Calculated properties

We ran r2SCAN+rVV10 on the band of the Si-Br stretch of Br bonded to Si (mixed with the motion of the slab's own bonds; 8 modes per cell) on Si(100)-(2×1)-Br phase with all dimers doubly occupied as Br–Si–Si–Br (cell area 1.2 nm²) and found that its bond length averaged over the stretching bonds is 2.220 angstrom and its longitudinal interatomic force constant (Cartesian IFC) of the bond is 12.0 eV/Å².